{"compound": "NaCa4B3N6", "space_group": "R-3m", "method": "DFT (r2SCAN)", "incompressibility [GPa]": 96}
{"compound": "Mn3Hf2N5", "space_group": "R-3m", "method": "DFT (r2SCAN)", "incompressibility [GPa]": 190}
{"compound": "RhSF", "space_group": "P4_2/mmc", "method": "DFT (r2SCAN)", "incompressibility [GPa]": 142}
{"compound": "Ba4Mn3Ga(P2O7)4", "space_group": "P1", "method": "r²SCAN+U", "incompressibility [GPa]": 58}
{"compound": "Al2VS4", "space_group": "Pnma", "method": "r²SCAN+rVV10", "incompressibility [GPa]": 82}
{"compound": "Sc3ZnN", "space_group": "Pm-3m", "method": "DFT (r2SCAN)", "incompressibility [GPa]": 114}
{"compound": "MgZrN2", "space_group": "R3m", "method": "DFT (r2SCAN)", "incompressibility [GPa]": 175}
{"compound": "TaW3Ir4", "space_group": "Pmm2", "method": "DFT (r2SCAN)", "incompressibility [GPa]": 339}
{"compound": "ZnGa2TeSe3", "space_group": "P1", "method": "r²SCAN+rVV10", "incompressibility [GPa]": 44}
{"compound": "Li3AlGeO5", "space_group": "Pna2_1", "method": "DFT (r2SCAN)", "incompressibility [GPa]": 85}
{"compound": "Sr4Ir6O19", "space_group": "I23", "method": "DFT (r2SCAN)", "incompressibility [GPa]": 112}
{"compound": "Cu2MnN2", "space_group": "R-3m", "method": "DFT (r2SCAN)", "incompressibility [GPa]": 161}
{"compound": "ZrFeP", "space_group": "P-62m", "method": "DFT (r2SCAN)", "incompressibility [GPa]": 170}
{"compound": "TlIn(BO3)2", "space_group": "R-3", "method": "r²SCAN+rVV10", "incompressibility [GPa]": 162}
{"compound": "Li3YB2N4", "space_group": "P-3m1", "method": "DFT (r2SCAN)", "incompressibility [GPa]": 101}
{"compound": "ordered K0.875Li0.125Si", "space_group": "Pa-3", "method": "DFT (r2SCAN)", "incompressibility [GPa]": 19}